Computed values

* trigonal TaSn2Pt2Se10 (P-3m1), point defect F_i×, 45-atom cell, from the pure elements: BEEF-vdW (remark: doubtful: it includes the strain energy of another functional's geometry) E_form -2.35 eV
* tetragonal Rb3NiO2(100) surface (P4_2/mnm), 9.3 Å film: HSE06 (remark: doubtful) theoretical energy band gap 0.83 eV
* orthorhombic ScInMnSe3 (Cmcm): PET-OMat-S (machine-learned potential) (remark: not the ground state) compression modulus 27 GPa
* Mg4HfZr3Rh4Ga4 (P-43m): r²SCAN formation energy from the elements -0.60 eV atom⁻¹
* tetragonal InAl4P2As3 (I-4m2), point defect Ti_In, 1 in 5: r2SCAN+rVV10 total magnetic moment per cell 1 μ_B, maximum site-projected spin moment 0.858 μ_B
* orthorhombic Y2Au3Ga4Al (C222), point defect Hf_Y, 1 in 6: HSE06 DOS within ~0.4 eV of EF 0.294 states/eV per atom
* tetragonal Pd2CuAl(100) surface (I4/mmm), 10.0 Å film: MS0 work function 4.57 eV
* Cd2Zn3Hg3S2Te6 (C2): Stillinger-Weber (force field) GH 20.85 GPa, isotropic Young's modulus in the Voigt–Reuss–Hill (VRH) scheme 55.33 GPa, highest Gamma-point phonon wavenumber of the calculated cell 397.2 cm⁻¹, excess enthalpy over a mechanical mixture of Pmm2 CdHg3STe3 and Pmm2 CdZn3STe3 3.031 meV/atom, isotropic Poisson ratio (VRH) 0.327, polycrystalline P-wave velocity 3.513 km/s